DFT-LDA gives Au3Li in P4/mmm (with the lattice vectors of Au3Zn) (remark: doubtful) a mean Fermi velocity ⟨vF⟩ of 8.915 10⁵ m/s.
GGA-PBEsol predicts that Ti3Sn in Pm-3m (uniaxial ε_[111] = +1%, ε⊥ = 0) (remark: doubtful) has a mean Fermi velocity ⟨vF⟩ of 1.888 10⁵ m/s.
DFT-LDA gives CaLa2Ru in P4/mmm (remark: doubtful) a mean Fermi velocity ⟨vF⟩ of 2.404 10⁵ m/s.
GGA-PBEsol predicts that TiPtNiZn in I-4m2 (under uniaxial strain of -2.25% in the [100] direction) has a mean Fermi velocity ⟨vF⟩ of 1.559 10⁵ m/s, an E_strained − E_unstrained of 1.457 meV/atom and a uniaxial stress (tension positive) of -1.607 GPa.
r2SCAN+D4 predicts that Zn3Al in C2/m (+2% biaxial strain parallel to (010)) (remark: doubtful) has a mean Fermi velocity ⟨vF⟩ of 13.67 10⁵ m/s.
LAK gives InSi in Cmcm (remark: doubtful) a mean Fermi velocity ⟨vF⟩ of 10.72 10⁵ m/s.
r2SCAN+SOC gives Hf2TaN in Cmmm (with the lattice vectors of Hf2ZrN) (remark: doubtful) a mean Fermi velocity ⟨vF⟩ of 3.748 10⁵ m/s.
HSE06 hybrid DFT predicts that α-Ta2C (+1.6% biaxial (11-20) strain at constant perpendicular cell length) (remark: doubtful) has a mean Fermi velocity ⟨vF⟩ of 4.357 10⁵ m/s.
SCAN+rVV10 predicts that Mg2CoAg in P4/mmm (on the lattice of Mg2PtAg) (remark: doubtful) has a mean Fermi velocity ⟨vF⟩ of 8.495 10⁵ m/s.
r2SCAN+D4 predicts that LaBr2 in R3m (+2.4% biaxial strain parallel to (0001)) has a mean Fermi velocity ⟨vF⟩ of 0.968 10⁵ m/s, an E_strained − E_unstrained of 7.136 meV/atom and an average in-plane stress (σxx + σyy)/2 (tensile > 0) of 1.315 GPa.
r2SCAN meta-GGA gives AgPdAl2 in Fm-3m (remark: doubtful) a mean Fermi velocity ⟨vF⟩ of 13.32 10⁵ m/s.
r2SCAN meta-GGA predicts that ScAgZnAl in F-43m (+3% biaxial (001) strain at constant perpendicular cell length) has a mean Fermi velocity ⟨vF⟩ of 8.158 10⁵ m/s, an E_strained − E_unstrained of 18.00 meV/atom and an average in-plane stress (σxx + σyy)/2 (tensile > 0) of 5.354 GPa.